First-principles data

Q: What does MACE-MPA-0 (machine-learned potential) give for Sb substituting for Si in CsKSiH6 (F-43m) (1 in 8)?
A: The energy of substitution is 2.6 eV.

Task: estimate the GGA-PBEsol result for the (100) surface of ZrCuSiP (P4/nmm) (3.6 Å film).
Answer: work function Φ 4.6 eV

Q: What does r²SCAN+rVV10 give for Fe_Pt (14-fold site) in Pt3Ni4Ge4 (#156) (1 in every 9 substituted)?
A: The DOS near E_F (about ±0.4 eV) is 0.448 states/eV per atom, the spin polarization P close to the Fermi level is 0.05 % and the max. atomic spin moment m_s is 2.529 μB.

Task: estimate the GGA-PBEsol result for neutral V_Au in Ba2AgAuSb2 (#187) (simulation box of 24 atoms).
Answer: DOS near E_F (about ±0.4 eV) 0.219 states/eV per atom

Task: estimate the r²SCAN result for Cs2NaFeCl6 double perovskite.
Answer: magnetic moment per atom 0.5 μB per atom

Q: What does HSE give for ScHfCu (#107)?
A: The calculated band gap is 0.0 eV.

Task: estimate the DFT-LDA result for ZrTiAs2Te2 (Imm2).
Answer: DOS near E_F (about ±0.4 eV) 0.242 states/eV per atom

Q: What does GGA-PBEsol give for Zr_Gd in C15 GdIr2 (1 in every 8 substituted)?
A: The DOS near E_F (about ±0.4 eV) is 0.778 states/eV per atom, the spin polarization P close to the Fermi level is -2.82 %, the total magnetic moment per cell is 49.19 μB and the max. atomic spin moment m_s is 7.016 μB.

Task: estimate the GGA-PBEsol result for Nb2V3Al (R-3m).
Answer: DOS near E_F (about ±0.4 eV) 1.062 states/eV per atom

Task: estimate the r²SCAN result for Ta5W3 (#229).
Answer: DOS near E_F (about ±0.4 eV) 0.898 states/eV per atom

Q: What does optB88-vdW give for neutral V_Au in KTlAu2Te2 (#164) (pure-element reservoirs, 24-atom supercell) (remark: doubtful: it includes the strain energy of another functional's geometry)?
A: The formation enthalpy is -0.2 eV.

Q: What does optPBE-vdW give for neutral V_Si (next to 3 Mo, 6 Si, 2 Ti and 1 Zr) in ZrTiMo2Si4 (#25) (pure-element reservoirs, 32-atom supercell) (remark: doubtful: it includes the strain energy of another functional's geometry)?
A: The formation enthalpy is 2.3 eV.

Q: What does r²SCAN+D3(BJ) give for neutral V_Te in Hf3S5Te (#157) (pure-element reservoirs, 54-atom supercell) (remark: doubtful)?
A: The formation enthalpy is 3.0 eV.

Q: What does r²SCAN give for the (10-11) surface plane of Pd3S2 (#155) (thickness t = 13.1 Å)?
A: The work function Φ is 4.9 eV.

Q: What does r²SCAN give for the (100) surface plane of EuCrO4 (#141) (thickness t = 10.9 Å)?
A: The work function Φ is 4.8 eV.

When undoped Cu2CdGeS4 (orthorhombic, Pmn21) is measured, the band gap is 2.05 eV.
Q: What does HSE give for Ag_Cd in orthorhombic Cu2CdGeS4 (1 in every 4 substituted)?
A: The calculated maximum bandgap in the neighbourhood of the Fermi energy is 1.761 eV and the calculated highest occupied to lowest unoccupied eigenvalue gap is 0.000 eV.